Calculated properties

H loss from SiH3N(CH3)2* to form SiH2N(CH3)2* and H* on the Si-terminated (111) facet of C54-type TiSi2 already bearing 8.8 Br adatoms per nm², 1.36 nm² surface supercell by r²SCAN+rVV10//rev-vdW-DF2 (remark: the same calculation in rev-vdW-DF2 missed its lab check on clean surfaces' barriers; the layer has a lower arrangement that the search missed; the surface itself rearranges; the search may have missed a lower arrangement of the layer; may include a further rebuilding of the surface; the layer is metastable; it binds differently on the clean surface) → difference in gas-referenced transition-state energy between the covered and clean surfaces (covered − clean) 2.17 eV
4H-SiC (P63mc), B on C's site next to Mg on Si's site, on the quasi-cubic site of C and the quasi-cubic site of Si, net spin 1 μB at charge +2 and 2 μB at charge +1 by DD-r²SCAN + one-dimensional multiphonon theory with HSE06 coupling (remark: it has rearranged away from the named sites; one charge is never the lowest (negative U); the same atoms are lower as another defect; from an extrapolated curve; other routes probably dominate; such values missed their lab check badly, and real capture can be far faster) → direct multiphonon electron capture cross-section at 300 K, charge state +2 1.5e-22 cm², hole capture cross section by direct multiphonon emission at 300 K for the defect in charge state +1 1.3e-23 cm²
reaction Mo((CH3)3CN)2Cl2* → Mo((CH3)3CN)2Cl* + Cl* on Mo(110) precovered with 14.3 Al per nm², 1.75 nm² surface supercell by r²SCAN+rVV10//rev-vdW-DF2 (remark: the same calculation in rev-vdW-DF2 missed its lab check on clean surfaces' barriers; the clean surface's value is doubtful) → difference in gas-referenced transition-state energy between the covered and clean surfaces (covered − clean) 3.14 eV
cubic Ir (210) surface (No. 225), 15.5 Å thick slab, stepped cut, 4.71 × 7.19 Å surface cell, γ = 77° by r2SCAN meta-GGA → work function φ 5.15 eV; vs measured: Ir (fcc, Fm-3m): work function 5 eV (single crystal, (210) face, field emission)
gaseous AlH2I, name: dihydridoiodoaluminium by G0W0@ωB97X-D3(BJ)//ωB97X-D3(BJ) → EB of occupied level 1 (numbered from the HOMO, degenerate levels grouped) 10.0 eV
bixbyite Y2O3(111) hydroxylated to 3.1 bridging OH groups per nm², band of the bend of OH bonded to three Y (the higher in wavenumber of 2 such; 2 modes per cell) at the reacting site before the step O-H* + MoO2Cl2 → O-MoO2Cl* + HCl, 1.9 nm² supercell by r²SCAN+rVV10 (remark: not checked against measurements) → IR band intensity per simulation cell (electric field along the surface normal) 5.6 km/mol
interstitial P in amorphous Mo2C, geometry-optimized from the largest cavities, site average by PBEsol on r²SCAN geometries (remark: the same calculation in r2SCAN missed its lab check; a learned potential made the glass; single hops understate the barrier to diffusion) → Em of the easiest single hop 1.41 eV, solution energy at the transition state of the lowest-barrier hop (bulk P reference) 0.88 eV
aqueous cleavage of the Ge-N bond of Ge(OH)3-NHGeH3 (a cluster model of germanium oxynitride) by H2O2 (keeping its O-O bond), extra explicit waters: 3, etchant: 1 M, mechanism: associative by ωB97M-V/SMD//B3LYP-D4 (remark: this method missed its lab check) → G(INT3, adduct) − G(separated reactants) at 25 °C -5.1 kJ mol⁻¹, free energy of the Ge–N bond-breaking transition state TS4 relative to the isolated reactants at 25 °C 33.2 kJ mol⁻¹, Gibbs energy ΔG of the post-reactive complex relative to the reactants at infinite separation (25 °C) -2.3 kJ mol⁻¹
triclinic ordered GeSe0.25S0.75 (No. 2), interstitial gold, atomically ordered alloy by HSE06 hybrid DFT (remark: a lower state may be missing; spin-orbit coupling matters here, and is left out; less sure for a partly filled d or f shell; this method missed its lab check) → (+1/−1) CTL above the VBM 1.10 eV, (+1/−1) CTL below the CBM 0.54 eV
hexagonal BN, defect pair of an aluminum dopant on a boron site and antisite boron on the nitrogen sublattice, at the measured lattice, charge +3, spin 1/2, about Cs symmetry, nucleus: B with 3 N at 1.56 to 1.57 Å and 1 Al at 2.13 Å, part of the defect and with the most spin by DD-PBE0 on HSE06 geometries → isotropic hyperfine parameter a for ¹¹B 144 MHz, A_dip(¹¹B) (A∥ = A_iso + 2A_dip) 34.0 MHz, ¹¹B quadrupolar coupling constant CQ -0.27 MHz, Voronoi spin population of the atom 0.495 electrons
orthorhombic Mo2C (No. 60), diffusion of interstitial chlorine by RPBE on rescaled r²SCAN geometries (remark: not checked against measurements; the lowest interstitial has a host atom off its site, which may take a high barrier to reach; in the undisturbed crystal it would dissolve less, bind to vacancies more strongly and perhaps move faster; the small cell strains the saddle, raising its energy; reaching this path from the most stable site may cost more) → Em (3D diffusion, without ZPE) 2.21 eV, ZPE-corrected 3D migration barrier (ZPE from r2SCAN) 2.21 eV
tetragonal NbAl3 (No. 139), diffusion of interstitial nitrogen, slowest axis ∥ [001] by RPBE + harmonic transition-state theory on rescaled r²SCAN geometries and vibrations (remark: not checked against measurements) → base-10 logarithm of the diffusivity D (m²/s) at 100 °C -21.9, base-10 logarithm of the diffusivity D (m²/s) at 400 °C -14.7, base-10 logarithm of the diffusivity D (m²/s) at 800 °C -11.3, diffusion Ea (local Arrhenius slope, 400 °C) 1.20 eV, log10 D0 (D0 in m²/s, T = 400 °C) -5.7
the aqueous cleavage of the Si-N bond of Si(NHSiH3)F2-NHSiH3 (a cluster model of silicon nitride) by HF2⁻ with NH4⁺, 3 further explicit waters, etchant at 1 mol/L, its parts already together, associative path by ωB97M-V/SMD//B3LYP-D4 (remark: this method missed its lab check) → ΔGRC relative to isolated reactants (T = 25 °C) 24.2 kJ mol⁻¹, G(TS1) − G(separated reactants) for Si–F formation at 25 °C 34.9 kJ mol⁻¹, Gibbs energy change from the separated reactants to the first intermediate (adduct) at 25 °C 0.3 kJ mol⁻¹, Gibbs energy ΔG at 25 °C of transition state 2 (2 hydrogen transfers) referenced to infinitely separated reactants 21.5 kJ mol⁻¹, Gibbs free energy of the second intermediate (adduct) relative to the separated reactants at 25 °C -1.7 kJ mol⁻¹, ΔG(isolated reactants → TS3) at 25 °C with the Si-F bond forming in TS3 11.5 kJ mol⁻¹
adsorbate-free hexagonal La2O3(0001), band of the rock of CH3 bonded to Si (the higher in wavenumber of 2 such; 2 modes per cell) at the reacting site after the step SiMe3(NMe2) → SiMe3* + NMe2*, 1.2 nm² supercell by rev-vdW-DF2 (remark: such values missed their lab check in r2SCAN+rVV10; the product may have lower forms) → intensity-weighted harmonic frequency ΣI_iω_i/ΣI_i 834 cm-1
OH-terminated amorphous SiO2 (4.1 OH nm⁻²), reaction O-H* + O-SnI3* → (O)2SnI2* + HI (later ligand exchange; following O-H* + SnI4 → O-SnI3* + HI; the grafted Sn is bonded to one O of the surface), 1.45 nm² surface cell by transition-state theory on HSE06-D3(BJ)//r²SCAN+rVV10 with a ωB97M-V cluster correction (remark: r2SCAN+rVV10 missed its lab check on barriers; one patch of a glass that a learned potential made) → log10 of the first-order rate constant for barrier crossing in 1/s at 100 °C -7.8, log10 of the first-order rate constant for barrier crossing in 1/s at 200 °C -3.5, log10 of the first-order rate constant for barrier crossing in 1/s at 300 °C -0.7, log10 of the first-order rate constant for barrier crossing in 1/s at 400 °C 1.3
diamond cubic Si (No. 227), defect pair of a substitutional carbon impurity and interstitial iron, total magnetic moment 3 μB for q = +1 and 2 μB for q = 0, metastable configuration at q = +1 by HSE06 hybrid DFT (remark: the pair isn't bound at some charges) → mass-weighted lattice relaxation ΔQ between the +1 and 0 charge states 1.17 amu^½ Å, largest single-atom relaxation between charge states +1 and 0 0.11 angstrom
ZrO2(-111) (monoclinic, clean surface), S atom (bonded to 6 F) of intact adsorbed SF6, 0.75 nm⁻² coverage by PBEsol ΔSCF on r²SCAN+rVV10 geometries (remark: its lab check passed, but had no case like this; less sure, as electrons probably drifted into a level that the hole pulls down; functionals disagree widely) → S 2p3/2 core-level binding energy (CLBE, from the surface's pre-adsorption vacuum level, aligned to one measured peak) 177.94 eV
CoSi2 (Fm-3m), fluorite-type structure, under a constant hydrostatic tension of 2 GPa, in shear on (001) along [110], other stresses relaxed, stress and strain counted from the hydrostatic state by r2SCAN meta-GGA (remark: the structure may change to another form before the highest stress; past the first instability in r2SCAN) → normal strain εn across the shear plane at γ = 14.9% -1.4 %, normal strain εn across the shear plane at γ = 15.8% -1.5 %, normal strain εn across the shear plane at γ = 17.5% -1.5 %, normal strain εn across the shear plane at γ = 21% -1.4 %, normal strain εn across the shear plane at γ = 24.5% -1.2 %, normal strain εn across the shear plane at γ = 28% -0.8 %
a shorted capacitor of polar (Pca21) ZrO2 (111) between Pd(111) electrodes, 6 cation planes thick, fcc Pd strained to fit the film, abrupt single-domain model, polarization counted from cubic fluorite, at the interface that the polarization points away from by r²SCAN+rVV10 (remark: not checked against measurements) → areal number density of film O to electrode Pd contacts 6.6 per nm², minimum distance between O in the film and Pd in the electrode 1.99 angstrom, average O–Pd contact length (O in the film, Pd in the electrode) 2.09 angstrom, areal number density of film Zr to electrode Pd contacts 28.4 per nm², minimum distance between Zr in the film and Pd in the electrode 3.03 angstrom, average Zr–Pd contact length (Zr in the film, Pd in the electrode) 3.45 angstrom
clean GaAs(110), reaction In(CH3)3(g) → In(CH3)2* + CH3* (dissociative adsorption; In(CH3)2 goes to the As atom and CH3 to the Ga atom) at two top atoms that face each other across a trough (bare Ga and bare As), 1.35 nm² cell by rev-vdW-DF2//r²SCAN+rVV10 (remark: not checked against measurements) → E_ads of the unreacted molecule (negative = bound) -0.87 eV, reaction energy ΔE, separated reactants → product -1.19 eV
pristine Si0.5Ge0.5(100) with buckled dimers in a p(2×2) arrangement, Pt atom (in C8H13Pt; bonded to 3 C, and to Ge of the surface) of reacted Pt(MeCp)Me3 (split into C8H13Pt (on Ge and Si) and CH3 (on Si)), 0.82 nm⁻² coverage by r²SCAN on r²SCAN+rVV10 geometries (remark: one random arrangement of the alloy; other products may be lower; less sure, as electrons probably drifted into a level that the hole pulls down) → Bader atomic charge q(Pt) in the core-hole final state, hole charge counted 0.21 e, change in adsorbate Bader electron population from the ground state to the core-hole state (overestimates electron transfer) 0.50
bare wurtzite ZnO(10-10), surface Zn atom (bonded to 3 O, and to F of the adsorbate; 1.0 Å below the adsorbate-free surface's top heavy atom; Zn-O 1.92 to 1.97 Å, Zn-adsorbate F 1.97 Å) beside the adsorbed product of the step WF5* → WF4* + F* (earlier: WF6 dissociates at its bond to F), coverage 0.75 per nm² by PBEsol ΔSCF on r²SCAN+rVV10 geometries (remark: its lab check passed, but had no case like this; its calibration, in a metal, may not carry over; the product may have lower forms) → Zn 2p3/2 core-level binding energy (CLBE, from the surface's pre-adsorption vacuum level, aligned to one measured peak) 1026.78 eV
hydroxylated m-HfO2(-111) with terminal and bridging OH coverages of 2.3 and 2.3 nm⁻², N atom (in C4H12N2Zr; bonded to 2 C and Zr) of the adsorbed product of the step O-H* + O-Zr(NMe2)3* → (O)2Zr(NMe2)2* + HNMe2 (earlier: Zr(NMe2)4 binds at O-H and loses NMe2 as HNMe2), 0.76 nm⁻² coverage by r²SCAN+rVV10 (remark: the product may have lower forms) → r(N-C) 1.45 angstrom, r(N-Zr) 2.04 angstrom, height h above the top non-H atom of the adsorbate-free slab 2.0 angstrom
a-InGaZnO (In:Ga:Zn = 1:1:4), Zn atom (bonded to 4 O; 3.02 Å from the defect) at an O vacancy (charge 0; the missing O was bonded to 4 Zn; nearest metals Zn at 1.6 Å, Zn at 1.9 Å, Zn at 1.9 Å, Zn at 3.0 Å and In at 3.6 Å) by r2SCAN meta-GGA (remark: not checked against measurements; a learned potential made the glass; with the core hole its sign may differ) → Zn 1s binding energy shift without final-state effects, relative to the Zn average in the defect-free film -0.09 eV, initial-state zinc 1s core-electron binding energy minus that of the same atom without the defect -0.03 eV